Calculated properties

Within r2SCAN ΔSCF on r2SCAN+rVV10 geometries, a surface Y atom (bonded to 5 O, and to Cl of the adsorbate; 1.2 Å below the adsorbate-free surface's top heavy atom) beside reacted MoO2Cl2 (split into ClMoO2 (on O and Y) and Cl (on Y)) on hydroxyl-terminated bixbyite Y₂O₃(111) with 3.1 bridging OH groups per square nanometer (0.52 nm⁻² coverage) (remark: its lab check passed, but had no case like this; its calibration, in a metal, may not carry over; other products may be lower; less sure for a transition metal in a compound) is found to have a binding energy E_b of the yttrium 3d5/2 level with respect to the vacuum level of the surface without adsorbates (calibrated to one measured line) of 160.07 eV.